First-principles data

r2SCAN+rVV10 predicts that an O vacancy near the interface of amorphous HfO2 on monolayer WSe2 (6.3 Å into the amorphous HfO2 from interface 1, total charge 0, reaction: among the atoms of the O vacancy + H2, a step that breaks Hf-O, Hf-O, Hf-O and Hf-H and forms Hf-H and Hf-O) (remark: one path at one site in one model; the H2 is bound to the site; not checked against measurements) has an energy of the reaction-path end point relative to the neutral site and H2 at infinite separation of -1.33 eV.

HISS predicts that oxygen vacancy near the SiO2/GaN(1-100) interface (0.7 Å into the amorphous SiO2 from interface 1, total charge 0, reaction: the O vacancy + H2 → 2 H on its cations) (remark: one path at one site in one model; an end point may not be fully relaxed; the end differs between HSE06 and r2SCAN; not checked against measurements) has an energy of the reaction-path end point relative to the neutral site and H2 at infinite separation of 0.99 eV.

DFT-r2SCAN predicts that V_O near the Al2O3/InP(001) interface (In-terminated InP) (0.1 Å into the amorphous Al2O3 from interface 1, the upper cation-terminated (001) face of InP against Al2O3, total charge 0, reaction: the O vacancy + H2 → 2 H on its cations) (remark: one path at one site in one model; the products have a lower arrangement; not checked against measurements) has an energy of the reaction-path end point relative to the neutral site and H2 at infinite separation of 0.62 eV.

r2SCAN+rVV10 gives O vacancy in the vicinity of the a-HfO2/a-La2O3 interface (0.5 Å into the amorphous HfO2 from interface 1, total charge 0, reaction: the O vacancy + H2 → 2 H on its cations) (remark: one path at one site in one model; may include a change elsewhere in the stack; not checked against measurements) an energy of the reaction-path end point relative to the neutral site and H2 at infinite separation of -1.98 eV.